{"formula": "O vacancy near the interface of Al2O3 on cation-terminated In0.5Ga0.5As(001)", "case": "5.8 Å into the amorphous Al2O3 from interface 2, the lower cation-terminated (001) face of In0.5Ga0.5As against Al2O3, at a site bonded to 3 Al", "xc": "TASK", "remark": "one site in one model; a metastable level in HSE06; not converged with the cell's size; the same calculation in HSE06 missed its lab check", "transition level above valence band of In0.5Ga0.5As (+1/0) [eV]": 0.66}